Calculated properties

| Compound | Symmetry | Case | Functional | Remark | Calculated bandgap energy [eV] | experiment |
|---|---|---|---|---|---|---|
| Si<sub>3</sub>GeSn<sub>2</sub> | P3m1 | - | r²SCAN | doubtful: the gap is so narrow that the bands may be crossed or inverted | 0.1 | - |
| BiMoN<sub>3</sub> | Cmcm | - | r²SCAN | - | 0.4 | - |
| ordered Cd<sub>0.375</sub>Zn<sub>0.625</sub>O | P3m1 | with the lattice vectors of Mg<sub>3</sub>Zn<sub>5</sub>O<sub>8</sub> | HSE03 | - | 0.9 | - |
| zinc monoselenide | R3m | biaxial ε<sub>∥</sub> = +1%, (0001) plane | HSE | - | 2.3 | unstrained ZnSe (F-43m): band gap = 2.67 eV (300 K, direct) |
| Cd<sub>4</sub>HgZnSe<sub>6</sub> | P3m1 | - | TASK | - | 1.2 | - |
| SnGe<sub>2</sub>STe<sub>2</sub> | Cm | - | GGA-PBEsol | - | 0.3 | - |
| ordered Ba<sub>0.8</sub>Sr<sub>0.2</sub>Te | I4/mmm | - | vdW-DF2 | - | 1.7 | - |
| cinnabar mercury(II) telluride | - | - | GLLB-SC | - | 1.4 | HgTe (phase not stated): band gap = 0.0 eV (zero-gap material) |
| ordered ZnSe<sub>0.125</sub>Te<sub>0.875</sub> | P3m1 | ε<sub>biax</sub> = -3% in the (10-10) plane, all other strains zero | DD-r²SCANH | - | 1.9 | - |
| Ta<sub>4</sub>Au | I4/m | biaxial ε<sub>∥</sub> = +2%, (110) plane | vdW-DF2 | - | 0.0 | - |
| La<sub>7</sub>GaO<sub>12</sub> | P1 | - | GGA-PBEsol | - | 3.7 | - |
| LaY3Fe4C4 | I4mm | - | HISS | - | 0.0 | - |
| BaAlGaPo<sub>4</sub> | I222 | - | r²SCAN+rVV10 | - | 0.6 | - |
| ordered SrS<sub>0.5</sub>Se<sub>0.5</sub> | P4/mmm | - | DFT-LDA | - | 2.2 | - |
| sodium aluminum iodide | I-4 | - | N12 | - | 3.9 | - |
| gamma′-Pt<sub>3</sub>Al | - | biaxial ε<sub>∥</sub> = -1.2%, (001) plane | MS2 | - | 0.0 | - |